According to PBEsol, interstitial O at the coincidence interface of B20 CoSi(001) with Ta-terminated WC-type TaN(0001) (one solute atom per 1.54 nm², matched at 8:21 surface cells, rotated by 0°, TaN strained by -0.5% and -1.5%) (remark: not checked against measurements; an idealized interface, with no sites tried inside the TaN; the interface was relaxed in a higher electronic state) has a segregation energy for the energetically preferred site, interstitial solute in bulk CoSi as reference (negative = stable segregation) of -3.76 eV. According to RPBE, interstitial O at the coincidence interface of B20 CoSi(001) with Ru(0001) (one solute atom per 0.96 nm², matched at 5:15 surface cells, rotated by 11.6°, Ru strained by 2.5% and -1.4%) (remark: not checked against measurements; an idealized interface, with no sites tried inside the Ru; the interface was relaxed in a higher electronic state) has a segregation energy for the energetically preferred site, interstitial solute in bulk CoSi as reference (negative = stable segregation) of -1.80 eV. According to RPBE, interstitial F at the coincidence interface of B20 CoSi(001) with O-terminated α-quartz SiO2(0001) (one solute atom per 1.54 nm², matched at 8:7 surface cells, rotated by 0°, SiO2 strained by 2.9% and 1.8%) (remark: not checked against measurements; an idealized interface, with no sites tried inside the SiO2; the partner has distorted; the host has moments that may be an artifact; the interface was relaxed in a higher electronic state) has a segregation energy for the energetically preferred site, interstitial solute in bulk CoSi as reference (negative = stable segregation) of -5.72 eV. According to r2SCAN, interstitial F at the coincidence interface of B20 CoSi(001) with Ti-terminated TiN(111) (most stable interstitial site, one solute atom per 1.15 nm², matched at 6:15 surface cells, rotated by 0°, TiN strained by 1.5% and -2.4%) (remark: not checked against measurements; an idealized interface, with no sites tried inside the TiN; may not be fully relaxed; the host has moments that may be an artifact; the interface was relaxed in a higher electronic state) has a segregation energy, E_seg, with the solute at an interstitial site in bulk CoSi as reference (negative for attraction) of -4.84 eV.